{"compound": "rhombohedral AlLaO3", "system": "hafnium substituting for aluminum complexed with hafnium substituting for aluminum (Hf_Al–Hf_Al)", "method": "PBE0", "binding energy of the complex (energy cost of separating the pair) for Hf_Al[+] + Hf_Al[+] -> (Hf_Al–Hf_Al)[2+] [eV]": -0.24}
{"compound": "LiNO3", "space_group": "R-3c", "system": "(10-11) surface, ending in half a plane of LiO2 over NO", "method": "DFT-r2SCAN", "energy of occupied surface states above the valence band maximum [eV]": 0.28, "direction-averaged surface stress (tensile positive) [N/m]": 0.3}
{"compound": "Bi3SbTe6", "space_group": "R-3m", "system": "hydrogen in an interstitial position (H_i), at the chemical potential limit most favorable to the defect", "method": "r²SCAN+rVV10 with HSE06 band edges", "remark": "further charges may be stable", "defect formation energy ΔHD,q (q = +1, EF = EV) [eV]": 1.18, "defect formation energy ΔHD,q (q = -1, EF = EV) [eV]": 2.43}
{"compound": "Te6TiZr2 (10-1) surface", "space_group": "C2/m", "system": "top layer Te, then Ti", "method": "r²SCAN+rVV10", "electron work function [eV]": 5.15}
{"compound": "AgScP2S6", "space_group": "P-31c", "system": "N on S's site", "method": "DD-RSH-CAM", "remark": "further charges may be stable", "(-/0) level relative to the valence band maximum [eV]": 0.75, "(-/0) level's depth below the conduction band minimum [eV]": 2.82}
{"compound": "BaO7Si2Zn2", "space_group": "Cmcm", "system": "barium antisite on the zinc site (Ba_Zn)", "method": "r²SCAN with HSE06 band edges", "300 K emission peak width (FWHM) for capture of a CBM electron by the +1 charge state [eV]": 0.77}
{"compound": "CaGe2O5", "space_group": "Pbam", "system": "neutral O vacancy, site 4h at 0.16 0.07 0.5, O-rich", "method": "DFT-r2SCAN", "E_f [eV]": 4.73}
{"compound": "O6PdSr3Zn", "space_group": "R-3c", "system": "nitrogen substituting for oxygen (N_O)", "method": "r²SCAN with HSE06 band edges", "no. of unpaired electrons for defect charge +2": 1, "no. of unpaired electrons for defect charge +1": 2, "no. of unpaired electrons for defect charge 0": 1, "no. of unpaired electrons for defect charge -1": 0.00}
{"compound": "baddeleyite (O2Zr)", "system": "chlorine substituting for oxygen complexed with aluminum substituting for zirconium (Cl_O–Al_Zr)", "method": "DFT-HSE06", "net spin magnetic moment ms at defect charge 0 [μ_B]": 0, "net spin magnetic moment ms at defect charge -1 [μ_B]": 1}
{"compound": "MnInGaF6", "space_group": "P312", "system": "(0001) surface, ending in half a plane of In over 3 F, from the bulk band edges", "method": "DFT-HSE06", "EA [eV]": 2.07}
{"compound": "α-quartz O2Si", "space_group": "P3_221", "system": "vacancy on the silicon sublattice complexed with carbon substituting for silicon (V_Si–C_Si)", "method": "PBE0", "remark": "C_Si–v_Si(0) may not be converged; C_Si–v_Si can rearrange into a lower defect", "binding energy of the complex (energy cost of separating the pair) for C_Si[0] + V_Si[0] -> (C_Si–V_Si)[0] [eV]": 0.67}
{"compound": "tetragonal trirutile CrO6Ta2 (100) surface", "system": "top layer 3 O, then CrTa2, from the bulk band edges", "method": "DFT-HSE06", "ionization potential (IP) [eV]": 5.64}
{"compound": "RhSiTe", "space_group": "P21/c", "system": "(100) surface, ending in Te over Rh", "method": "DFT-r2SCAN", "specific surface energy [J/m²]": 0.66}
{"compound": "CdIn2GeAs4", "space_group": "I-42m", "system": "Ge on In's site", "method": "DFT-HSE06", "(0/+) level relative to the valence band maximum [eV]": 0.47, "(0/+) level's depth below the conduction band minimum [eV]": 0.00}
{"compound": "lambda-BLaO3 (100) surface", "system": "top layer BO3, then 2 La", "method": "DFT-r2SCAN", "energy of occupied surface states above the valence band maximum [eV]": 0.42, "depth of empty surface states below the conduction band minimum [eV]": 0.38, "direction-averaged surface stress (tensile positive) [N/m]": 1.0}
{"compound": "Mo9Se11", "space_group": "P6_3/m", "system": "dilute-limit Sn incorporation", "method": "DFT-r2SCAN", "remark": "it replaces Se", "enthalpy of dissolution per solute atom at saturation [eV]": 0.57, "change in volume on solute incorporation [Å³ per solute atom]": 1.6}